Simulation summary

* Zr3TeCl7 [P3m1], (11-20) surface: the study of adsorption in HSE06 (starting from r2SCAN+rVV10's structures) adsorption energy of CO by HSE06 -0.71 eV
* Mn2As3O6Cl [P2/c], (010) surface: the study of adsorption in HSE06 (starting from r2SCAN's structures) adsorption energy of CO by HSE06 0.00 eV
* stannite-type InZn2CuSe4, (102) slab: the study of adsorption in HSE06 (starting from r2SCAN's structures) adsorption energy of CO by HSE06 -0.51 eV
* cubic ordered Ga0.75Al0.25P [P-43m], (100) slab: the study of adsorption in HSE06 (starting from r2SCAN's structures) adsorption energy of CO by HSE06 -0.08 eV
* Ga4GeSb2Se [I-4], (110) surface, slab: large: the study of adsorption in HSE06 (starting from r2SCAN+rVV10's structures) adsorption energy of CO by HSE06 -0.23 eV
* trigonal ordered Mg0.8Cd0.2S [P3m1], (11-20) slab: the study of adsorption in HSE06 (starting from r2SCAN+rVV10's structures) adsorption energy of CO by HSE06 -0.41 eV
* BaIn2P2 [P21/m], (001) surface: the study of adsorption in HSE06 (starting from r2SCAN+rVV10's structures) adsorption energy of CO by HSE06 -0.18 eV
* tetragonal Pt7TiSr2P3 [I-4m2], (001) slab: the study of adsorption in HSE06 (starting from r2SCAN's structures) adsorption energy of CO by HSE06 -1.381 eV